First-principles data

## HfO$_{2}$ in Pca2$_{1}$, C replacing O adjacent to Ta replacing Hf, charge 0, spin 1/2, on the O site with 3 Hf at a mean 2.10 Å, about C1 symmetry, nucleus: O with 2 Hf at 2.05 to 2.16 Å and 1 Ta at 2.11 Å, 2.69 Å from the atom with the most spin
r²SCAN on HSE06 geometries results
remark: this charge is never the stable one; the electron may be partly the host's own
¹⁷O quadrupolar coupling constant C$_{Q}$: 2.12 MHz
net spin within the atom's Voronoi cell: 0.041 electrons

## ordered Hf$_{0.5}$Zr$_{0.5}$O$_{2}$ in Pc, Mn replacing Hf, polar orthorhombic phase, Hf and Zr in alternate (001) planes, charge +1, spin 2, about C1 symmetry, nucleus: O with 1 Mn at 1.90 Å, 1 Hf at 2.10 Å and 1 Zr at 2.26 Å, 1.9 Å from the atom with the most spin
r²SCAN on HSE06 geometries results
remark: a state with opposed spins is lower; the ground state is unsure
¹⁷O quadrupolar coupling constant C$_{Q}$: -3.25 MHz
net spin within the atom's Voronoi cell: 0.208 electrons

## monoclinic ZrO$_{2}$, Al replacing Zr adjacent to Al replacing Zr, charge -1, spin 1/2, about C1 symmetry, nucleus: O with 1 Al at 1.92 Å and 1 Zr at 2.22 Å, with the most spin
r²SCAN on HSE06 geometries results
remark: this charge is never the stable one
¹⁷O quadrupolar coupling constant C$_{Q}$: -11.7 MHz
net spin within the atom's Voronoi cell: 0.709 electrons

## zircon-type HfSiO$_{4}$, B replacing Si adjacent to P replacing Si, charge -1, spin 1/2, about C1 symmetry, nucleus: O with 1 P at 1.60 Å and 2 Hf at 2.21 to 2.27 Å, 1.6 Å from the atom with the most spin
r²SCAN on HSE06 geometries results
remark: this charge is never the stable one
¹⁷O quadrupolar coupling constant C$_{Q}$: -5.79 MHz
net spin within the atom's Voronoi cell: 0.026 electrons

## alpha-quartz SiO$_{2}$ in P3$_{2}$21, Ge replacing Si adjacent to an interstitial K atom, charge 0, spin 1/2, about C1 symmetry, nucleus: O with 1 Si at 1.59 Å, 1 Ge at 1.90 Å and 1 K at 2.56 Å, 1.9 Å from the atom with the most spin
r²SCAN on HSE06 geometries results
remark: this charge is never the stable one
¹⁷O quadrupolar coupling constant C$_{Q}$: -4.20 MHz
net spin within the atom's Voronoi cell: 0.168 electrons

## periclase (MgO), F replacing O adjacent to Sc replacing Mg, charge +1, spin 1/2, about C2v symmetry, nucleus: O with 6 Mg at 2.09 to 2.10 Å, 4.7 Å from the atom with the most spin, mean of 2 alike
r²SCAN on HSE06 geometries results
¹⁷O quadrupolar coupling constant C$_{Q}$: 0.16 MHz
net spin within the atom's Voronoi cell: 0.001 electrons

## hexagonal La$_{2}$O$_{3}$, Zr replacing La adjacent to an O vacancy, charge -2, spin 3/2, on the O site with 4 La at a mean 2.39 Å, about C3v symmetry, nucleus: O with 4 La at 2.34 to 2.49 Å, 5.9 Å from the atom with the most spin
r²SCAN on HSE06 geometries results
¹⁷O quadrupolar coupling constant C$_{Q}$: -0.65 MHz
net spin within the atom's Voronoi cell: 0.006 electrons

## theta-Al$_{2}$O$_{3}$ in C2/m, Ga replacing Al adjacent to an O vacancy, charge +1, spin 1/2, on the Al site with 4 O at a mean 1.77 Å and the O site with 3 Al at a mean 1.83 Å, about Cs symmetry, nucleus: O with 4 Al at 1.85 to 2.00 Å, 4.05 Å from the atom with the most spin
r²SCAN on HSE06 geometries results
remark: this charge is never the stable one; the sign means little, as η is near 1
¹⁷O quadrupolar coupling constant C$_{Q}$: -1.89 MHz